Simulation summary

At the r²SCAN+U (on a learned potential's structures, which DFT didn't relax again where its forces were small, with any size correction from that potential's own relaxations) level, Ca<sub>2</sub>N<sub>2</sub>Sr [Ibca, No. 73] (ion: Ca, by: vacancy, directions: 1) shows an E<sub>m</sub>(V_Ca) along the lowest-barrier path of 0.90 eV.
According to r²SCAN (on a learned potential's structures, which DFT didn't relax again where its forces were small, with any size correction from that potential's own relaxations), Ca<sub>6</sub>MnN<sub>5</sub> [P6<sub>3</sub>/mcm, No. 193] has an E<sub>m</sub>(V_Ca) along the lowest-barrier path of 0.88 eV.